Computed values

Within HSE06 ΔSCF on r2SCAN geometries, an O atom (neighbours Ga at 1.89 Å (which has 3 O), Zn at 1.99 Å (4 O), Zn at 2.01 Å (4 O), Ga at 2.34 Å (5 O); 1.63 Å from the defect) at an O vacancy holding one H (charge -1; as H on metal; the missing O was bonded to 2 Ga and 2 Zn; nearest metals Zn at 2.0 Å, Ga at 2.0 Å, Zn at 2.0 Å, Ga at 2.4 Å and Zn at 3.3 Å) in amorphous InGaZnO4 (a-InGaZnO4) (remark: not checked against measurements; a learned potential made the glass; metals trap two of the electrons, and in HSE06 such forms are almost never as stable as charge +1; without the cell's charged background, about 0.2 eV higher per unit of positive charge) is found to have an O 1s core-level binding energy shift relative to the O average in the defect-free film of -0.68 eV.